{"compound": "Ir₄NiAu", "space_group": "P4/mmm, No. 123", "method": "DFT-r2SCAN", "density [g/cm³]": 19.98, "mean distance to the nearest neighbour [Å]": 2.641, "lattice constant a [Å]": 2.731, "lattice constant c [Å]": 11.41, "mean distance from the Ir site to its 12 nearest neighbours [Å]": 2.708}